LDA gives MgCd2ZnS4 (P-42m) an orientationally averaged effective hole mass (harmonic average) of 0.386 mₑ, a modulus of rigidity (Hill average) of 21.82 GPa, an aggregate Young's modulus Y (VRH) of 59.30 GPa, a maximum zone-centre vibrational frequency of the computational cell of 353.0 cm^-1, an alloy formation enthalpy from the P-43m parent compounds Mg3ZnS4 and Cd3ZnS4 of -0.638 meV/atom and a Poisson's ratio (Voigt–Reuss–Hill average) of 0.359.
LDA (VWN) predicts that ZrRhBi (F-43m) has an orientationally averaged effective hole mass (harmonic average) of 0.349 mₑ.
PBEsol gives trigonal NaKTeCl6 (P312) (remark: doubtful) an orientationally averaged effective hole mass (harmonic average) of 3.420 mₑ.
r2SCAN+rVV10 gives trigonal IrBaAsO6 (P312) an orientationally averaged effective hole mass (harmonic average) of 1.696 mₑ and a largest on-site spin moment of 0.951 μB.
PBEsol predicts that orthorhombic ordered Rb0.5Li0.5I (Cmcm) (remark: doubtful) has an orientationally averaged effective hole mass (harmonic average) of 0.851 mₑ.
PBEsol gives trigonal VBaPO6 (P312) an orientationally averaged effective hole mass (harmonic average) of 1.312 mₑ, a modulus of rigidity (Hill average) of 49.15 GPa, an aggregate Young's modulus Y (VRH) of 130.1 GPa, a second-order elastic constant C11 of 249.6 GPa and a second-order elastic constant C12 of 126.2 GPa.
r2SCAN gives monoclinic PbCaS2 (C2/m) an orientationally averaged effective hole mass (harmonic average) of 0.529 mₑ.
PBEsol predicts that rhombohedral ordered SnS1.75Se0.25 (R3m) (remark: doubtful) has an orientationally averaged effective hole mass (harmonic average) of 0.983 mₑ.
MGGAC gives rhombohedral ordered In0.8Al0.2As0.8Sb0.2 (R3m) an orientationally averaged effective hole mass (harmonic average) of 0.197 mₑ.
r2SCAN predicts that cubic RbKSe (F-43m) (remark: doubtful) has an orientationally averaged effective hole mass (harmonic average) of 2.849 mₑ.
PBEsol predicts that trigonal Ba3OSe2 (P-3m1) has an orientationally averaged effective hole mass (harmonic average) of 0.510 mₑ, a modulus of rigidity (Hill average) of 19.00 GPa, an aggregate Young's modulus Y (VRH) of 50.22 GPa, a second-order elastic constant C11 of 63.58 GPa and a second-order elastic constant C12 of 42.75 GPa.
PBEsol predicts that NaPbSeI (R3m) has an orientationally averaged effective hole mass (harmonic average) of 0.812 mₑ, a modulus of rigidity (Hill average) of 13.85 GPa, an aggregate Young's modulus Y (VRH) of 35.61 GPa, a second-order elastic constant C11 of 48.41 GPa and a second-order elastic constant C12 of 17.51 GPa.
PBEsol predicts that stannite CdCu2GeS4 has an orientationally averaged effective hole mass (harmonic average) of 0.211 mₑ, a modulus of rigidity (Hill average) of 29.61 GPa, an aggregate Young's modulus Y (VRH) of 79.12 GPa, a second-order elastic constant C11 of 106.8 GPa and a second-order elastic constant C12 of 72.02 GPa.
PBEsol gives monoclinic ordered CuAlSe0.5Te1.5 (C2) an orientationally averaged effective hole mass (harmonic average) of 0.244 mₑ, a modulus of rigidity (Hill average) of 26.45 GPa, an aggregate Young's modulus Y (VRH) of 69.34 GPa, a Poisson's ratio (Voigt–Reuss–Hill average) of 0.311, a polycrystalline longitudinal elastic wave velocity vl of 4.279 km/s and a transverse sound velocity vt of the polycrystalline aggregate of 2.241 km/s.
SOGGA predicts that monoclinic ordered AlP0.4As0.6 (C2) has an orientationally averaged effective hole mass (harmonic average) of 0.280 mₑ.
r2SCAN+D3(BJ) gives rhombohedral Ba2AsPS6 (R3) an orientationally averaged effective hole mass (harmonic average) of 0.615 mₑ.
SCAN+rVV10 gives monoclinic TiMg2GeO6 (C2/m) an orientationally averaged effective hole mass (harmonic average) of 1.007 mₑ.
GAM predicts that rhombohedral ordered Ga0.2Al0.8P (R3m) has an orientationally averaged effective hole mass (harmonic average) of 0.371 mₑ.
TASK gives LiSrAs (P-6m2) an orientationally averaged effective hole mass (harmonic average) of 0.582 mₑ.
r2SCAN predicts that orthorhombic ordered Rb0.5K0.5Sr0.75Ca0.25Sb (Fmm2) has an orientationally averaged effective hole mass (harmonic average) of 1.058 mₑ, a maximum zone-centre vibrational frequency of the computational cell of 186.6 cm^-1 and an alloy formation enthalpy from the P4mm parent compounds RbKCa2Sb2 and RbKSr2Sb2 of 2.925 meV/atom.
GAM predicts that RbCd2BO3BrCl (R3) has an orientationally averaged effective hole mass (harmonic average) of 2.306 mₑ.
r2SCAN+SOC gives monoclinic CaCu2SiS3Se (Cm) an orientationally averaged effective hole mass (harmonic average) of 0.734 mₑ.
HSE06 predicts that tetragonal ordered Ba0.5Ca0.5MoO4 (I-4) (remark: doubtful) has an orientationally averaged effective hole mass (harmonic average) of 2.551 mₑ.
r2SCAN+D3(BJ) predicts that trigonal TiSi4C5 (P3m1) has an orientationally averaged effective hole mass (harmonic average) of 0.717 mₑ.
r2SCAN+D4 predicts that monoclinic BiInSb2O6 (Pc) (remark: doubtful) has an orientationally averaged effective hole mass (harmonic average) of 2.434 mₑ.
PBEsol predicts that monoclinic Li2ThSr2Se5 (C2/m) has an orientationally averaged effective hole mass (harmonic average) of 0.539 mₑ, a modulus of rigidity (Hill average) of 23.84 GPa, an aggregate Young's modulus Y (VRH) of 60.57 GPa, a Poisson's ratio (Voigt–Reuss–Hill average) of 0.270 and a polycrystalline longitudinal elastic wave velocity vl of 3.767 km/s.
PBEsol predicts that Mg2Hg4SeS5 (Cm) has an orientationally averaged effective hole mass (harmonic average) of 0.282 mₑ, a modulus of rigidity (Hill average) of 15.67 GPa, an aggregate Young's modulus Y (VRH) of 43.04 GPa, a maximum zone-centre vibrational frequency of the computational cell of 343.0 cm^-1, an alloy formation enthalpy from the Cmc21 parent compounds MgHg2S3 and MgHg2Se3 of 7.258 meV/atom and a Poisson's ratio (Voigt–Reuss–Hill average) of 0.374.
PBEsol+D3(BJ) predicts that trigonal SnLiCsBr6 (P312) (remark: doubtful) has an orientationally averaged effective hole mass (harmonic average) of 1.593 mₑ.
rSCAN predicts that monoclinic AuCsS3 (C2/c) (remark: doubtful) has an orientationally averaged effective hole mass (harmonic average) of 1.713 mₑ.
r2SCAN predicts that orthorhombic CdSr2O3 (Immm) (remark: doubtful) has an orientationally averaged effective hole mass (harmonic average) of 1.162 mₑ.
WC predicts that trigonal HgHfSe2 (P3m1) (remark: doubtful) has an orientationally averaged effective hole mass (harmonic average) of 0.845 mₑ.
PBEsol predicts that cubic RuTiLiAs (F-43m) has an orientationally averaged effective hole mass (harmonic average) of 0.774 mₑ, a modulus of rigidity (Hill average) of 72.04 GPa, an aggregate Young's modulus Y (VRH) of 188.5 GPa, a second-order elastic constant C11 of 218.9 GPa and a second-order elastic constant C12 of 136.8 GPa.